According to DD-r²SCANH with spin-orbit coupling, orthorhombic ordered In₀.₄Al₀.₆Sb in Cmc2₁ has a DD-r²SCANH direct–fundamental gap difference Eg,dir − Eg of 0.00 eV.

According to DD-r²SCANH with spin-orbit coupling, monoclinic WHfLi₂N₄ in Pc has a DD-r²SCANH direct–fundamental gap difference Eg,dir − Eg of 0.43 eV.

According to DD-r²SCANH with spin-orbit coupling, orthorhombic MoV₂O₈ in Cmm2 has a DD-r²SCANH direct–fundamental gap difference Eg,dir − Eg of 0.49 eV.

At the DD-r²SCANH level, KB3S5 in P1 shows a DD-r²SCANH direct–fundamental gap difference Eg,dir − Eg of 0.00 eV.

At the DD-r²SCANH with spin-orbit coupling level, tetragonal Sn₂ZrO₆ in P4₂/mnm shows a DD-r²SCANH direct–fundamental gap difference Eg,dir − Eg of 0.00 eV.

At the DD-r²SCANH with spin-orbit coupling level, InGa3N4 in Cm shows a DD-r²SCANH direct–fundamental gap difference Eg,dir − Eg of 0.00 eV.

At the DD-r²SCANH with spin-orbit coupling level, BaSb2B2O7 in R32 shows a DD-r²SCANH direct–fundamental gap difference Eg,dir − Eg of 0.44 eV.

According to DD-r²SCANH with spin-orbit coupling, monoclinic GaHg₂Te₃I in Cm has a DD-r²SCANH direct–fundamental gap difference Eg,dir − Eg of 0.00 eV.